Relaxed structures from a DFT study of Ti on Hf's site next to interstitial N in HfO2 (P21/c)

They can include metastable forms and reference structures, such as a clean host or a free molecule. Learned potentials proposed many of the starting structures, and made any amorphous part.

A periodic cell (Hf47NO96Ti, charge +2, net moment 1 μB), relaxed in HSE06:
145
Lattice="-4.2489 10.3633 -5.2169 4.2489 10.3633 5.2169 11.0918 -5.1816 -5.2374" pbc="T T T"
Hf 7.757 5.415 -8.91
O 6.173 6.523 -7.948
O 6.657 3.855 -7.72
O 6.65 9.043 -7.72
O 8.464 0.862 -7.044
O 3.359 6.041 -7.038
O 8.497 6.068 -7.031
Hf 5.085 4.963 -6.766
Hf 5.069 10.151 -6.745
Hf 7.315 2.388 -6.318
Hf 2.19 7.554 -6.316
Hf 7.303 7.56 -6.316
O 9.007 -1.722 -6.029
O 3.905 3.456 -6.026
O 9.042 3.463 -6.035
O 3.902 8.639 -6.037
O -1.203 8.671 -5.999
O 8.987 8.701 -6.015
O 10.814 1.242 -5.369
O 5.736 6.433 -5.357
O 10.847 6.445 -5.351
O 0.633 11.672 -5.351
O 10.865 -3.886 -5.316
O 5.744 1.264 -5.343
O 0.631 6.438 -5.326
O 5.738 11.628 -5.339
O 10.865 11.617 -5.327
O 6.214 3.915 -5.129
O 1.104 9.134 -5.117
O 6.21 9.113 -5.128
O 8.082 12.061 -4.499
O 8.053 1.721 -4.426
O 2.935 6.9 -4.425
O 8.044 6.903 -4.434
O -2.153 12.095 -4.42
O 2.915 12.125 -4.397
Hf 9.769 2.801 -4.153
Hf 4.652 7.979 -4.161
Hf 9.761 7.994 -4.153
Hf 9.791 13.165 -4.157
Hf 9.745 -2.377 -4.136
Hf 4.643 2.781 -4.146
Hf -0.462 8.001 -4.131
Hf -0.452 13.2 -4.145
Hf 4.653 13.188 -4.149
Hf 6.87 0.221 -3.709
Hf 11.952 0.165 -3.724
Hf 1.734 5.399 -3.714
Hf 6.882 5.369 -3.749
Hf 11.976 5.424 -3.705
Hf 1.745 10.587 -3.716
Hf 6.897 10.581 -3.73
Hf 11.986 10.587 -3.715
Hf 6.873 15.761 -3.707
O 8.599 14.671 -3.466
O 8.587 -0.857 -3.415
O 3.459 4.301 -3.421
O 8.603 4.296 -3.433
O -1.612 9.509 -3.397
O 3.477 9.504 -3.436
O 8.586 9.487 -3.416
O 3.482 14.683 -3.396
O 5.336 6.497 -2.759
O 5.299 1.321 -2.737
O 10.452 1.322 -2.715
O 0.172 6.518 -2.716
O 10.405 6.53 -2.734
O 0.208 11.701 -2.73
O 5.297 11.696 -2.732
O 10.414 11.714 -2.739
O 5.299 16.878 -2.732
O 5.761 -1.334 -2.512
O 5.776 3.836 -2.522
O 10.91 3.845 -2.523
O 0.667 3.856 -2.503
O 0.713 9.018 -2.487
O 5.813 9.042 -2.531
O 10.896 9.043 -2.515
O 0.69 14.196 -2.499
O 5.798 14.197 -2.514
O 12.907 1.064 -1.987
O 7.654 6.037 -1.869
O 7.623 11.255 -1.85
O 2.489 0.879 -1.822
O 7.607 0.893 -1.808
O 2.471 6.049 -1.832
O 12.694 6.064 -1.789
O 2.482 11.161 -1.771
O 2.562 16.453 -1.791
Hf 4.176 4.978 -1.603
Hf 4.254 10.241 -1.63
Hf 4.223 -0.204 -1.531
Hf -0.924 4.949 -1.534
Hf 9.362 4.961 -1.549
Hf -0.879 10.156 -1.519
Hf 9.352 10.182 -1.547
Hf -0.85 15.306 -1.511
Hf 4.247 15.32 -1.519
Hf 6.567 7.549 -1.218
Hf 1.333 2.406 -1.076
Hf 6.45 2.397 -1.106
Hf 11.541 2.386 -1.109
Hf 1.255 7.508 -1.094
Hf 11.529 7.574 -1.091
Hf 1.33 12.733 -1.083
Hf 6.461 12.73 -1.067
Hf 1.338 17.947 -1.063
O 13.353 3.403 -0.958
O 3.287 8.433 -0.869
O 3.051 3.476 -0.816
O 8.159 3.485 -0.801
O 8.147 8.694 -0.808
O 3.069 13.79 -0.826
O 4.717 6.776 -0.23
O 9.965 6.439 -0.122
O 4.906 11.532 -0.097
O 5.186 8.933 0.035
O 0.23 3.92 0.105
O 10.495 3.922 0.08
O 5.314 4.134 0.081
N 4.134 8.003 0.135
O 0.275 9.099 0.107
O 10.441 9.109 0.109
O 0.251 14.279 0.105
O 5.355 14.27 0.106
O 0.229 19.498 0.157
O 7.149 6.879 0.698
O 1.986 6.859 0.753
O 12.278 6.917 0.803
O 7.176 12.044 0.81
O 2.059 12.107 0.813
O 2.072 17.286 0.822
Hf 8.889 7.983 1.083
Hf 3.778 13.172 1.084
Hf 6.054 5.43 1.586
Hf 5.954 10.541 1.605
O 2.597 4.291 1.83
O 7.652 9.435 1.82
O 2.601 9.584 1.818
O 2.614 14.677 1.787
Ti 3.065 7.77 2.038
O 4.423 11.722 2.522
O 4.497 6.45 2.566
O 4.867 9.054 2.812
Hf 3.363 10.243 3.747

A periodic cell (Hf47NO96Ti, charge +3), relaxed in HSE06:
145
Lattice="-4.2489 10.3633 -5.2169 4.2489 10.3633 5.2169 11.0918 -5.1816 -5.2374" pbc="T T T"
Hf 7.733 5.383 -8.955
O 6.18 6.508 -7.954
O 6.652 3.846 -7.749
O 6.645 9.034 -7.726
O 8.473 0.889 -7.053
O 8.489 6.035 -7.072
O 3.376 6.107 -6.969
O 8.482 11.244 -7.043
Hf 5.083 4.969 -6.784
Hf 5.081 10.164 -6.768
Hf 2.173 7.629 -6.421
Hf 7.398 7.555 -6.393
Hf 7.296 2.382 -6.327
O 9.064 8.639 -6.068
O 8.992 -1.693 -6
O 3.909 3.469 -6.039
O 9.003 3.469 -6.021
O -1.144 8.61 -6.036
O 3.984 8.594 -5.823
O 10.851 6.432 -5.359
O 5.73 6.528 -5.352
O 10.87 11.627 -5.356
O 10.84 -3.933 -5.344
O 5.726 1.286 -5.345
O 10.845 1.265 -5.345
O 0.857 6.439 -5.297
O 0.59 11.633 -5.33
O 5.75 11.584 -5.32
O 6.21 3.98 -5.142
O 1.17 9.11 -5.095
O 6.325 9.084 -5.108
O 8.05 6.898 -4.465
O 8.051 1.701 -4.439
O 2.961 11.966 -4.449
O -2.193 12.103 -4.409
O 8.053 12.112 -4.415
Ti 5.093 7.97 -4.337
Hf 4.659 2.822 -4.155
Hf 9.778 7.984 -4.151
Hf 9.78 13.179 -4.155
Hf 9.757 -2.387 -4.142
Hf 9.767 2.793 -4.143
Hf -0.479 7.991 -4.13
Hf -0.496 13.223 -4.149
Hf 4.642 13.155 -4.138
O 3.03 7.055 -4.001
Hf 6.868 0.225 -3.723
Hf 11.982 0.233 -3.722
Hf 6.909 5.387 -3.701
Hf 11.973 5.377 -3.709
Hf 6.91 10.625 -3.673
Hf 11.984 10.575 -3.721
Hf 1.588 10.677 -3.715
Hf 6.862 15.755 -3.708
Hf 1.653 5.228 -3.605
O 3.493 4.41 -3.483
O 8.538 -0.937 -3.353
O 8.588 4.294 -3.409
O 3.357 8.991 -3.383
O -1.638 9.485 -3.431
O 8.588 9.493 -3.43
O 3.479 14.651 -3.405
O 8.582 14.686 -3.405
N 2.695 7.946 -3.209
O 5.345 6.619 -2.838
O 5.311 1.339 -2.73
O 10.395 1.316 -2.723
O 0.189 6.527 -2.727
O 10.407 6.506 -2.74
O 0.16 11.744 -2.734
O 5.276 11.696 -2.705
O 10.416 11.695 -2.746
O 5.309 16.898 -2.735
O 5.688 9.081 -2.606
O 5.787 -1.331 -2.522
O 0.648 3.839 -2.483
O 10.896 3.837 -2.501
O 5.771 3.855 -2.523
O 10.901 9.025 -2.521
O 0.626 9.096 -2.49
O 0.676 14.225 -2.51
O 5.791 14.221 -2.485
O 2.527 11.199 -1.906
O 2.487 0.847 -1.787
O 7.609 0.847 -1.818
O 7.594 6.036 -1.815
O 12.738 6.076 -1.846
O 7.602 11.236 -1.799
O 2.542 16.428 -1.83
O 2.437 5.94 -1.726
Hf 4.202 -0.2 -1.548
Hf -0.934 4.979 -1.49
Hf 4.214 4.966 -1.532
Hf 9.329 4.958 -1.526
Hf -0.916 10.13 -1.494
Hf 9.348 10.152 -1.543
Hf 4.227 15.323 -1.527
Hf -0.876 15.355 -1.534
Hf 4.265 10.213 -1.435
Hf 1.311 2.362 -1.064
Hf 6.437 2.373 -1.104
Hf 11.561 2.377 -1.093
Hf 1.337 7.569 -1.092
Hf 6.428 7.571 -1.136
Hf 11.548 7.55 -1.103
Hf 1.322 12.745 -1.1
Hf 6.453 12.761 -1.076
Hf 1.344 17.921 -1.105
O 3.06 3.439 -0.847
O 8.144 3.442 -0.799
O 13.263 3.478 -0.807
O 8.14 8.649 -0.846
O 3.05 8.687 -0.796
O 3.039 13.816 -0.813
O 4.869 6.447 -0.171
O 9.979 6.436 -0.128
O 4.874 11.611 -0.09
O 0.228 3.924 0.118
O 5.36 3.922 0.096
O 10.449 3.919 0.117
O 0.233 9.092 0.119
O 5.376 9.119 0.085
O 10.447 9.121 0.087
O 5.31 14.249 0.129
O 0.259 14.278 0.105
O 0.261 19.461 0.093
O 2.073 12.034 0.749
O 2.064 6.929 0.8
O 7.171 6.905 0.756
O 12.288 6.886 0.791
O 7.168 12.13 0.828
O 2.111 17.231 0.772
Hf 8.875 7.986 1.032
Hf 3.787 7.991 1.08
Hf 3.73 13.14 1.092
Hf 6.022 5.397 1.503
Hf 6.015 10.582 1.537
O 2.61 4.349 1.785
O 2.614 9.488 1.81
O 7.739 9.511 1.788
O 2.605 14.66 1.825
O 4.467 6.519 2.478
O 4.442 11.705 2.504
O 4.935 9.031 2.704
Hf 3.35 10.146 3.685

A periodic cell (Hf47NO96Ti, charge +1), relaxed in HSE06:
145
Lattice="-4.2489 10.3633 -5.2169 4.2489 10.3633 5.2169 11.0918 -5.1816 -5.2374" pbc="T T T"
Hf 7.728 5.396 -8.927
O 6.156 6.515 -7.936
O 6.644 3.848 -7.733
O 6.654 9.035 -7.719
O 8.482 0.882 -7.051
O 8.494 11.257 -7.058
O 3.331 6.041 -6.951
O 8.469 6.053 -7.045
Hf 5.077 4.974 -6.746
Hf 5.079 10.121 -6.736
Hf 2.199 7.628 -6.352
Hf 7.298 2.378 -6.323
Hf 7.307 7.563 -6.318
O 9.015 -1.7 -6.017
O 3.92 3.435 -6.046
O 9.008 3.468 -6.034
O -1.193 8.624 -6.037
O 3.976 8.574 -5.981
O 9.019 8.655 -6.04
O 10.876 1.278 -5.373
O 10.855 6.44 -5.359
O 10.845 -3.923 -5.336
O 5.73 1.267 -5.343
O 0.749 6.431 -5.318
O 5.708 6.467 -5.311
O 0.599 11.635 -5.342
O 5.743 11.597 -5.342
O 10.853 11.618 -5.348
O 6.218 3.939 -5.131
O 1.092 9.125 -5.132
O 6.222 9.069 -5.069
O 8.056 1.707 -4.441
O 8.062 6.884 -4.445
O 2.946 12.018 -4.445
O -2.19 12.097 -4.415
O 8.042 12.077 -4.418
Hf 4.659 2.805 -4.151
Hf 9.784 2.796 -4.158
O 2.937 7.145 -4.244
Ti 4.826 7.906 -4.168
Hf 9.772 7.982 -4.153
Hf 9.765 -2.373 -4.138
Hf -0.473 7.991 -4.141
Hf -0.485 13.204 -4.149
Hf 4.643 13.159 -4.145
Hf 9.757 13.173 -4.141
Hf 6.88 0.219 -3.716
Hf 11.99 0.244 -3.733
Hf 1.704 5.31 -3.655
Hf 6.9 5.383 -3.713
Hf 11.982 5.382 -3.711
Hf 1.634 10.64 -3.73
Hf 6.867 10.564 -3.704
Hf 11.981 10.574 -3.715
Hf 6.864 15.758 -3.696
O 3.506 4.391 -3.49
O 3.334 9.32 -3.54
O 8.576 -0.892 -3.399
O 8.603 4.289 -3.415
O -1.644 9.492 -3.422
O 8.583 9.48 -3.421
O 3.475 14.659 -3.412
O 8.581 14.686 -3.404
N 3.16 7.989 -3.108
O 5.364 6.514 -2.786
O 5.306 1.325 -2.735
O 10.419 1.327 -2.744
O 0.203 6.532 -2.743
O 10.422 6.508 -2.741
O 0.16 11.726 -2.732
O 5.281 11.677 -2.736
O 10.415 11.691 -2.737
O 5.304 16.887 -2.736
O 5.792 -1.338 -2.515
O 5.78 3.829 -2.52
O 10.91 3.841 -2.506
O 0.675 3.859 -2.508
O 5.698 9.02 -2.537
O 10.901 9.025 -2.515
O 0.649 9.07 -2.512
O 0.672 14.217 -2.505
O 5.783 14.2 -2.497
O 2.52 11.238 -1.891
O 7.61 0.848 -1.815
O 2.488 0.854 -1.797
O 2.451 5.933 -1.761
O 7.619 6.037 -1.814
O 12.737 6.073 -1.827
O 7.586 11.205 -1.802
O 2.523 16.419 -1.817
Hf 4.204 -0.213 -1.546
Hf -0.903 4.986 -1.508
Hf 4.231 4.969 -1.544
Hf 9.337 4.957 -1.535
Hf -0.912 10.141 -1.509
Hf 9.332 10.143 -1.54
Hf 4.248 10.19 -1.486
Hf -0.893 15.335 -1.526
Hf 4.231 15.332 -1.529
Hf 1.32 2.372 -1.077
Hf 6.443 2.366 -1.106
Hf 11.554 2.368 -1.097
Hf 1.406 7.584 -1.14
Hf 6.431 7.554 -1.124
Hf 11.556 7.558 -1.097
Hf 1.33 12.737 -1.101
Hf 6.452 12.741 -1.092
Hf 1.327 17.915 -1.092
O 3.065 3.435 -0.846
O 8.153 3.447 -0.808
O 13.256 3.475 -0.792
O 8.15 8.633 -0.831
O 3.042 13.827 -0.807
O 3.02 8.772 -0.722
O 4.862 6.451 -0.155
O 9.99 6.436 -0.126
O 4.872 11.61 -0.114
O 0.24 3.932 0.112
O 5.358 3.931 0.098
O 10.457 3.922 0.114
O 0.24 9.107 0.106
O 5.373 9.114 0.102
O 10.456 9.113 0.094
O 0.248 14.281 0.108
O 5.338 14.264 0.116
O 0.242 19.464 0.115
O 2.09 6.917 0.774
O 7.174 6.899 0.776
O 12.29 6.902 0.809
O 2.082 12.047 0.766
O 7.167 12.112 0.818
O 2.088 17.243 0.787
Hf 3.793 8.006 1.095
Hf 8.889 7.979 1.052
Hf 3.758 13.159 1.083
Hf 6.014 5.397 1.512
Hf 6.009 10.58 1.529
O 2.611 4.334 1.791
O 2.602 9.478 1.85
O 7.732 9.5 1.789
O 2.609 14.664 1.817
O 4.458 6.519 2.489
O 4.44 11.709 2.501
O 4.926 9.036 2.721
Hf 3.347 10.146 3.708

A periodic cell (Hf47NO96Ti, charge +1), relaxed in HSE06:
145
Lattice="-4.2489 10.3633 -5.2169 4.2489 10.3633 5.2169 11.0918 -5.1816 -5.2374" pbc="T T T"
Hf 7.738 5.398 -8.938
O 6.175 6.516 -7.961
O 6.648 3.841 -7.734
O 6.65 9.038 -7.714
O 8.49 0.887 -7.055
O 3.393 6.07 -7.116
O 8.493 11.255 -7.052
O 8.478 6.052 -7.05
Hf 5.09 4.963 -6.781
Hf 5.075 10.12 -6.73
Hf 7.302 2.371 -6.319
Hf 2.201 7.514 -6.35
Hf 7.323 7.566 -6.329
O 9.016 -1.693 -6.028
O 3.91 3.481 -6.024
O 9.012 3.466 -6.024
O -1.192 8.643 -6.018
O 3.904 8.601 -5.978
O 9.024 8.662 -6.03
O 10.867 1.273 -5.355
O 10.871 6.436 -5.353
O 5.739 6.453 -5.361
O 10.856 -3.922 -5.349
O 5.736 1.258 -5.346
O 0.666 6.451 -5.333
O 5.726 11.576 -5.323
O 10.86 11.614 -5.348
O 0.582 11.652 -5.343
O 6.222 3.934 -5.127
O 6.189 9.019 -5.078
O 1.12 9.124 -5.099
O 3.104 6.718 -4.585
O 8.075 6.874 -4.457
O 8.055 1.699 -4.432
O 8.034 12.049 -4.425
O -2.184 12.1 -4.414
O 2.913 12.065 -4.437
Ti 4.742 7.798 -4.273
Hf 9.764 -2.377 -4.151
Hf 9.77 7.986 -4.151
Hf 9.753 13.152 -4.151
Hf 4.669 2.805 -4.139
Hf 9.769 2.797 -4.14
Hf -0.465 7.991 -4.129
Hf -0.493 13.227 -4.139
Hf 4.64 13.16 -4.137
N 3.476 9.377 -3.775
Hf 6.876 0.204 -3.705
Hf 11.98 0.235 -3.71
Hf 1.786 5.392 -3.703
Hf 6.896 5.393 -3.719
Hf 11.991 5.39 -3.71
Hf 6.831 10.535 -3.692
Hf 11.984 10.579 -3.713
Hf 1.597 10.684 -3.745
Hf 6.876 15.752 -3.737
O 8.57 -0.911 -3.386
O 3.467 4.269 -3.389
O 8.593 4.293 -3.412
O -1.632 9.5 -3.413
O 8.555 9.458 -3.41
O 8.582 14.648 -3.426
O 3.472 14.661 -3.414
O 3.201 8.38 -3.129
O 5.341 6.542 -2.814
O 5.318 1.331 -2.729
O 10.408 1.324 -2.725
O 0.218 6.536 -2.73
O 10.425 6.512 -2.744
O 0.157 11.745 -2.714
O 5.259 11.682 -2.71
O 10.413 11.688 -2.738
O 5.305 16.86 -2.746
O 5.791 -1.351 -2.508
O 10.904 3.842 -2.505
O 0.677 3.869 -2.494
O 5.794 3.854 -2.512
O 10.892 9.034 -2.521
O 0.661 9.075 -2.495
O 5.681 9.071 -2.47
O 0.678 14.223 -2.5
O 5.788 14.201 -2.508
O 2.539 11.188 -1.906
O 2.523 0.889 -1.796
O 7.613 0.853 -1.805
O 2.535 6.096 -1.848
O 7.613 6.059 -1.826
O 12.744 6.075 -1.844
O 7.594 11.232 -1.822
O 2.518 16.422 -1.816
Hf 4.229 -0.227 -1.537
Hf -0.889 4.981 -1.519
Hf 4.226 4.976 -1.544
Hf 9.333 4.962 -1.539
Hf -0.915 10.142 -1.502
Hf 9.325 10.148 -1.541
Hf -0.884 15.336 -1.52
Hf 4.223 15.326 -1.534
Hf 4.29 10.232 -1.378
Hf 1.322 2.389 -1.08
Hf 6.446 2.382 -1.108
Hf 11.549 2.36 -1.086
Hf 1.346 7.585 -1.089
Hf 6.431 7.571 -1.124
Hf 11.559 7.561 -1.111
Hf 1.345 12.732 -1.092
Hf 6.471 12.762 -1.091
Hf 1.335 17.922 -1.084
O 3.022 3.514 -0.79
O 8.153 3.456 -0.809
O 13.254 3.466 -0.804
O 8.14 8.656 -0.809
O 3.057 13.812 -0.809
O 3.037 8.738 -0.747
O 4.875 6.466 -0.153
O 9.99 6.436 -0.138
O 4.9 11.642 -0.075
O 0.234 3.935 0.122
O 5.352 3.94 0.098
O 10.45 3.904 0.1
O 0.236 9.102 0.121
O 10.46 9.105 0.093
O 0.26 14.272 0.108
O 5.354 14.289 0.112
O 0.236 19.463 0.118
O 5.371 9.129 0.151
O 2.089 6.898 0.778
O 7.181 6.902 0.775
O 12.311 6.882 0.752
O 2.112 12.039 0.759
O 7.204 12.08 0.79
O 2.083 17.257 0.797
Hf 3.794 7.996 1.102
Hf 8.897 7.981 1.063
Hf 3.787 13.188 1.103
Hf 6.017 5.406 1.508
Hf 6.036 10.594 1.562
O 2.599 4.331 1.82
O 2.609 9.476 1.837
O 7.733 9.486 1.816
O 2.605 14.667 1.814
O 4.456 6.52 2.489
O 4.451 11.713 2.508
O 4.928 9.038 2.739
Hf 3.351 10.144 3.707

A periodic cell (Hf47NO96Ti, net moment 1 μB), relaxed in HSE06:
145
Lattice="-4.2489 10.3633 -5.2169 4.2489 10.3633 5.2169 11.0918 -5.1816 -5.2374" pbc="T T T"
Hf 7.729 5.403 -8.923
O 6.155 6.519 -7.945
O 6.664 9.033 -7.751
O 6.646 3.851 -7.728
O 8.471 6.056 -7.05
O 8.497 11.257 -7.062
O 8.486 0.882 -7.049
O 3.334 6.043 -6.941
Hf 5.09 4.979 -6.733
Hf 5.098 10.118 -6.739
Hf 7.298 2.378 -6.318
Hf 2.205 7.632 -6.329
Hf 7.298 7.572 -6.309
O 9.044 8.643 -6.051
O 9.023 -1.698 -6.023
O 3.926 3.437 -6.042
O 9.008 3.47 -6.035
O -1.198 8.626 -6.037
O 3.957 8.607 -5.999
O 10.879 1.281 -5.38
O 10.864 6.443 -5.36
O 10.851 -3.92 -5.341
O 5.734 1.261 -5.34
O 0.711 6.426 -5.335
O 5.756 6.432 -5.335
O 0.605 11.638 -5.343
O 5.736 11.617 -5.347
O 10.85 11.618 -5.344
O 6.223 3.922 -5.12
O 1.08 9.134 -5.131
O 6.291 9.115 -5.142
O 8.063 1.705 -4.444
O 8.081 6.889 -4.444
O 2.953 12.014 -4.445
O -2.189 12.101 -4.414
O 8.042 12.075 -4.422
Hf 9.789 2.801 -4.163
O 2.825 7.14 -4.205
Ti 4.778 7.929 -4.158
Hf 9.777 7.984 -4.156
Hf -0.482 13.205 -4.155
Hf 9.776 -2.367 -4.144
Hf 4.665 2.805 -4.144
Hf -0.471 7.992 -4.14
Hf 4.649 13.162 -4.146
Hf 9.753 13.174 -4.137
Hf 6.889 0.218 -3.712
Hf 11.996 0.252 -3.748
Hf 1.712 5.317 -3.663
Hf 6.89 5.406 -3.71
Hf 11.988 5.384 -3.714
Hf 6.863 10.548 -3.718
Hf 1.639 10.642 -3.719
Hf 11.984 10.576 -3.711
Hf 6.872 15.763 -3.692
O 3.511 4.388 -3.49
O 3.276 9.301 -3.451
O 8.586 -0.886 -3.41
O 8.604 4.29 -3.416
O -1.651 9.492 -3.424
O 8.596 9.486 -3.425
O 3.474 14.659 -3.413
O 8.584 14.689 -3.404
N 3.073 7.952 -3.028
O 0.203 6.53 -2.75
O 5.306 1.314 -2.734
O 10.429 1.333 -2.75
O 5.373 6.453 -2.71
O 10.436 6.512 -2.743
O 0.16 11.732 -2.731
O 5.286 11.68 -2.742
O 10.418 11.696 -2.734
O 5.309 16.885 -2.739
O 5.795 -1.341 -2.508
O 5.788 3.81 -2.518
O 10.917 3.843 -2.508
O 0.672 3.85 -2.514
O 5.731 9.046 -2.507
O 10.907 9.029 -2.511
O 0.628 9.08 -2.509
O 0.676 14.221 -2.504
O 5.788 14.201 -2.499
O 2.525 11.258 -1.885
O 2.488 0.848 -1.798
O 7.622 0.86 -1.823
O 7.659 6.065 -1.822
O 12.743 6.074 -1.822
O 7.599 11.215 -1.807
O 2.521 16.421 -1.816
O 2.433 5.889 -1.733
Hf 4.209 -0.214 -1.544
Hf -0.891 4.993 -1.512
Hf 4.245 4.981 -1.546
Hf 9.342 4.96 -1.54
Hf -0.917 10.146 -1.508
Hf 9.33 10.143 -1.539
Hf 4.256 10.185 -1.492
Hf -0.892 15.334 -1.527
Hf 4.234 15.335 -1.531
Hf 1.44 7.592 -1.17
Hf 1.33 2.375 -1.083
Hf 6.449 2.362 -1.108
Hf 11.556 2.368 -1.098
Hf 6.428 7.55 -1.128
Hf 11.562 7.561 -1.095
Hf 1.333 12.742 -1.099
Hf 6.461 12.739 -1.097
Hf 1.326 17.915 -1.086
O 3.079 3.412 -0.854
O 8.153 3.458 -0.805
O 13.259 3.475 -0.792
O 8.156 8.638 -0.827
O 3.045 13.833 -0.803
O 3.023 8.792 -0.701
O 10 6.438 -0.127
O 4.858 6.458 -0.129
O 4.88 11.614 -0.118
O 0.251 3.937 0.098
O 5.364 3.938 0.098
O 10.464 3.927 0.114
O 0.242 9.114 0.105
O 5.375 9.113 0.113
O 10.463 9.111 0.098
O 0.259 14.287 0.112
O 5.347 14.265 0.113
O 0.238 19.466 0.119
O 2.094 6.929 0.77
O 7.182 6.894 0.774
O 12.297 6.907 0.811
O 2.087 12.051 0.771
O 7.173 12.107 0.817
O 2.083 17.249 0.791
Hf 3.796 8.009 1.103
Hf 8.895 7.977 1.053
Hf 3.767 13.162 1.081
Hf 6.014 5.401 1.515
Hf 6.014 10.579 1.526
O 2.622 4.345 1.779
O 7.734 9.494 1.791
O 2.613 14.669 1.813
O 2.605 9.482 1.858
O 4.458 6.523 2.499
O 4.444 11.705 2.496
O 4.928 9.037 2.728
Hf 3.352 10.148 3.711

A periodic cell (Hf47NO96Ti, charge -1), relaxed in HSE06:
145
Lattice="-4.2489 10.3633 -5.2169 4.2489 10.3633 5.2169 11.0918 -5.1816 -5.2374" pbc="T T T"
Hf 7.734 5.403 -8.925
O 6.164 6.518 -7.961
O 6.642 3.846 -7.725
O 6.652 9.033 -7.729
O 8.499 0.88 -7.056
O 3.363 6.037 -7.084
O 8.496 11.252 -7.057
O 8.472 6.058 -7.049
Hf 5.079 4.965 -6.754
Hf 5.078 10.111 -6.732
Hf 7.302 2.372 -6.321
Hf 2.205 7.539 -6.347
Hf 7.275 7.562 -6.303
O 3.943 8.564 -6.079
O 9.029 -1.697 -6.036
O 3.899 3.469 -6.026
O 9.006 3.467 -6.039
O -1.214 8.648 -6.028
O 9.013 8.652 -6.036
O 10.882 1.284 -5.373
O 5.738 6.423 -5.356
O 10.865 6.442 -5.367
O 0.612 11.626 -5.356
O 10.86 -3.911 -5.344
O 5.738 1.252 -5.348
O 0.644 6.44 -5.346
O 5.729 11.596 -5.345
O 10.854 11.613 -5.346
O 6.215 3.914 -5.12
O 1.096 9.101 -5.13
O 6.185 9.053 -5.104
O 3.026 6.809 -4.543
O 2.929 12.078 -4.45
O 8.052 1.706 -4.439
O 8.07 6.885 -4.447
O -2.173 12.079 -4.431
O 8.041 12.057 -4.433
Hf 9.768 -2.367 -4.152
Hf 4.65 2.805 -4.151
Ti 4.555 7.925 -4.213
Hf 9.771 7.986 -4.162
Hf 9.763 2.808 -4.148
Hf -0.459 7.99 -4.139
Hf -0.472 13.192 -4.144
Hf 4.652 13.162 -4.141
Hf 9.746 13.152 -4.139
Hf 6.875 0.209 -3.713
Hf 11.985 0.231 -3.723
Hf 1.775 5.401 -3.712
Hf 6.856 5.42 -3.725
Hf 11.999 5.384 -3.708
Hf 6.831 10.523 -3.704
Hf 1.703 10.616 -3.75
Hf 11.994 10.57 -3.716
Hf 6.875 15.753 -3.727
N 3.573 9.509 -3.617
O 8.588 -0.876 -3.423
O 3.47 4.295 -3.413
O 8.582 4.301 -3.427
O -1.646 9.485 -3.414
O 8.604 9.49 -3.437
O 3.469 14.662 -3.42
O 8.584 14.661 -3.426
O 0.212 6.527 -2.751
O 5.327 6.531 -2.779
O 10.434 6.509 -2.753
O 5.304 16.872 -2.751
O 5.308 1.331 -2.741
O 10.42 1.328 -2.743
O 3.449 8.405 -2.714
O 0.163 11.714 -2.737
O 5.312 11.717 -2.728
O 10.434 11.689 -2.737
O 5.782 -1.339 -2.523
O 5.785 3.847 -2.515
O 10.893 3.841 -2.503
O 0.684 3.851 -2.507
O 10.911 9.027 -2.522
O 0.666 9.059 -2.506
O 0.676 14.211 -2.506
O 5.784 14.214 -2.51
O 5.911 9.092 -2.448
O 2.507 11.241 -1.889
O 2.508 0.879 -1.829
O 7.608 0.85 -1.812
O 2.507 6.058 -1.82
O 7.62 6.058 -1.834
O 12.741 6.08 -1.823
O 7.641 11.254 -1.83
O 2.515 16.422 -1.821
Hf 4.214 -0.225 -1.551
Hf 9.324 4.963 -1.553
Hf 4.214 10.092 -1.58
Hf 9.327 10.145 -1.551
Hf -0.871 4.984 -1.532
Hf 4.232 4.987 -1.547
Hf -0.908 10.15 -1.519
Hf -0.892 15.322 -1.523
Hf 4.224 15.324 -1.537
Hf 1.335 2.378 -1.097
Hf 6.443 2.378 -1.115
Hf 11.55 2.36 -1.09
Hf 1.395 7.611 -1.086
Hf 6.427 7.57 -1.132
Hf 11.562 7.566 -1.108
Hf 1.34 12.719 -1.109
Hf 6.438 12.72 -1.107
Hf 1.326 17.912 -1.085
O 3.044 3.479 -0.81
O 8.155 3.458 -0.822
O 13.249 3.471 -0.775
O 8.174 8.634 -0.82
O 3.047 13.82 -0.812
O 2.872 8.896 -0.504
O 9.996 6.434 -0.142
O 4.858 6.455 -0.137
O 4.882 11.594 -0.128
O 0.245 3.938 0.109
O 5.357 3.934 0.096
O 10.455 3.91 0.099
O 0.201 9.116 0.125
O 5.346 9.069 0.115
O 10.476 9.106 0.094
O 0.251 14.282 0.104
O 5.353 14.284 0.104
O 0.235 19.464 0.125
O 2.102 6.869 0.782
O 7.189 6.889 0.776
O 12.306 6.9 0.775
O 2.095 12.044 0.773
O 7.186 12.07 0.784
O 2.082 17.252 0.789
Hf 3.776 8.022 1.122
Hf 8.897 7.981 1.054
Hf 3.796 13.158 1.072
Hf 6.009 5.408 1.506
Hf 5.998 10.574 1.501
O 2.603 4.305 1.812
O 7.718 9.481 1.79
O 2.618 14.66 1.802
O 2.56 9.437 1.95
O 4.453 6.509 2.505
O 4.441 11.694 2.49
O 4.921 9.039 2.735
Hf 3.347 10.143 3.732
